First-principles data

- In3GaAl2As6 (space group Cm, no. 8), neutral Al vacancy (site 1 of 2), 36-atom cell, chemical potentials of the pure elements: DFT-HSE06 (remark: doubtful: it includes the strain energy of another functional's geometry) defect formation enthalpy ΔH_f 4.8 eV
- Pb2Cd5Te7 (space group P1), neutral Cd vacancy (site 1 of 5), 28-atom cell, from the pure elements: TM (remark: doubtful: it includes the strain energy of another functional's geometry) defect formation enthalpy ΔH_f 1.5 eV
- In2GaBP4 (space group Pm), neutral P vacancy (site 1 of 4), 32-atom cell, from the pure elements: DFT-PBEsol (remark: doubtful: this method may have relaxed the cell to another structure than the given one) defect formation enthalpy ΔH_f 0.4 eV
- Cd2Zn4SeTe5 (space group P1, no. 1), neutral Zn vacancy (site 1 of 4), 24-atom cell, chemical potentials of the pure elements: DFT-r2SCAN defect formation enthalpy ΔH_f 2.6 eV
- Ti5Ir3 (space group P63/mcm, no. 193), neutral N interstitial defect, 32-atom cell, chemical potentials of the pure elements: BLYP (remark: doubtful: it includes the strain energy of another functional's geometry) defect formation enthalpy ΔH_f -3.5 eV
- K4Ta3BiO12 (space group Im-3m, no. 229), neutral Ne interstitial defect, 40-atom cell, chemical potentials of the pure elements: AM05 (remark: doubtful: it includes the strain energy of another functional's geometry) defect formation enthalpy ΔH_f 3.2 eV
- ThOsSi3 (space group I4mm, no. 107), neutral Si vacancy (5-fold site), 25-atom cell, chemical potentials of the pure elements: DFT-HSE06 (remark: doubtful: it includes the strain energy of another functional's geometry) defect formation enthalpy ΔH_f 2.0 eV
- In5GaSb6 (space group P2, no. 3), neutral Sb vacancy (next to 1 Ga and 3 In), 24-atom cell, chemical potentials of the pure elements: DFT-PBEsol defect formation enthalpy ΔH_f 2.2 eV
- TaOI2, neutral Ta vacancy in a sheet, 32-atom cell, chemical potentials of the pure elements: MACE-MPA-0 (machine-learned potential) defect formation enthalpy ΔH_f 3.4 eV
- Cs2PbPdCl6 (space group Fm-3m, no. 225), neutral Pb-on-Pd antisite defect, 40-atom cell, chemical potentials of the pure elements: DFT-HSE06 (remark: doubtful: it includes the strain energy of another functional's geometry) defect formation enthalpy ΔH_f -1.9 eV
- Ga4Al4P7As (space group R3m), neutral Al-on-Ga antisite (site 3 of 4), 48-atom cell, from the pure elements: r²SCAN-L (remark: doubtful: it includes the strain energy of another functional's geometry) defect formation enthalpy ΔH_f -0.5 eV
- TaVMoC2 (space group R3m, no. 160), neutral Mo-on-vanadium antisite defect, 35-atom cell, chemical potentials of the pure elements: r²SCAN+SOC defect formation enthalpy ΔH_f 1.4 eV
- Au3In4Sn2 (space group I-4m2, no. 119), neutral C interstitial defect, 45-atom cell, chemical potentials of the pure elements: DFT-PBEsol (remark: doubtful) defect formation enthalpy ΔH_f 3.8 eV
- YCu4P2 (space group P42/mnm, no. 136), neutral Cu-on-Y antisite defect, 28-atom cell, chemical potentials of the pure elements: DFT-HSE06 (remark: doubtful: it includes the strain energy of another functional's geometry) defect formation enthalpy ΔH_f 4.0 eV
- Sn3Si13 (space group Cm, no. 8), neutral Si vacancy (site 12 of 13), supercell of 48 atoms, under silicon-rich conditions: optPBE-vdW (remark: doubtful: it includes the strain energy of another functional's geometry) defect formation enthalpy ΔH_f 0.5 eV
- Hf4NO (space group P-1), neutral B interstitial, 36-atom cell, from the pure elements: DFT-PBEsol defect formation enthalpy ΔH_f -0.3 eV
- Sb6SeTe8, neutral Sb vacancy (next to 1 Se and 5 Te) in a sheet, 30-atom cell, chemical potentials of the pure elements: DFT (LDA) (remark: doubtful: it includes the strain energy of another functional's geometry) defect formation enthalpy ΔH_f 1.7 eV
- Ge7Si (space group Pm, no. 6), neutral Si-on-Ge antisite defect (site 6 of 7), supercell of 32 atoms, under silicon-rich conditions: AM05 (remark: doubtful: it includes the strain energy of another functional's geometry) defect formation enthalpy ΔH_f 0.1 eV
- BeCdGe2As4 (space group I-4, no. 82), neutral Li interstitial defect, 32-atom cell, chemical potentials of the pure elements: DFT-PBEsol defect formation enthalpy ΔH_f -0.2 eV
- Ag2CoSn3Se8 (space group R-3m, no. 166), neutral Se-on-Ag antisite defect, 28-atom cell, chemical potentials of the pure elements: DFT-r2SCAN (remark: doubtful: it includes the strain energy of another functional's geometry) defect formation enthalpy ΔH_f 1.2 eV
- Na2MnSnSe4 (space group I-4, no. 82), neutral Sn vacancy, 32-atom cell, chemical potentials of the pure elements: r²SCAN+rVV10 (remark: doubtful: it includes the strain energy of another functional's geometry) defect formation enthalpy ΔH_f 4.5 eV
- Zr2AgIn (space group I4/mmm), neutral Ag vacancy, 32-atom cell, from the pure elements: DFT-r2SCAN defect formation enthalpy ΔH_f 1.7 eV
- Ag7Al (space group P-1), neutral H interstitial, 24-atom cell, Ag-rich: SevenNet-l3i5 (machine-learned potential) defect formation enthalpy ΔH_f 0.5 eV
- YZr3Al8 (space group R3m, no. 160), neutral Al vacancy (site 4 of 4), 36-atom cell, chemical potentials of the pure elements: DFT-PBEsol defect formation enthalpy ΔH_f 2.1 eV
- Ni8Ge (space group I4/mmm, no. 139), neutral Ni vacancy (next to 1 Ge and 11 Ni), supercell of 27 atoms, under germanium-rich conditions: r²SCAN+rVV10 (remark: doubtful: it includes the strain energy of another functional's geometry) defect formation enthalpy ΔH_f 1.7 eV
- bismuth sulphide (space group P-1, no. 2), neutral S vacancy (6-fold site), supercell of 30 atoms, under bismuth-rich conditions: OFR2 (remark: doubtful: it includes the strain energy of another functional's geometry) defect formation enthalpy ΔH_f 1.5 eV
- Hf3TiSSe7 (space group P3m1, no. 156), neutral Li interstitial defect, 36-atom cell, chemical potentials of the pure elements: r²SCAN+D3(BJ) defect formation enthalpy ΔH_f -1.7 eV
- HfZrNi4 (space group F-43m, no. 216), neutral Ni vacancy, 24-atom cell, chemical potentials of the pure elements: PET-OMat-S (machine-learned potential) defect formation enthalpy ΔH_f 2.3 eV
- CdSnO2 (space group P1, no. 1), neutral Sn vacancy (site 1 of 3), 24-atom cell, chemical potentials of the pure elements: SevenNet-l3i5+D3(BJ) (machine-learned potential) defect formation enthalpy ΔH_f 4.1 eV
- PtSeTe (space group P-3m1, no. 164), neutral Pt vacancy (next to 3 Se and 3 Te), 36-atom cell, chemical potentials of the pure elements: TM (remark: doubtful: it includes the strain energy of another functional's geometry) defect formation enthalpy ΔH_f 1.9 eV
- Sr2PdZn (space group R3m), neutral Zn interstitial, 28-atom cell, from the pure elements: DFT-PBEsol defect formation enthalpy ΔH_f 0.2 eV
- Ca6YSe8 (space group Fm-3m), neutral Se vacancy (6-fold site), 30-atom cell, from the pure elements: rev-vdW-DF2 (remark: doubtful: it includes the strain energy of another functional's geometry) defect formation enthalpy ΔH_f 2.2 eV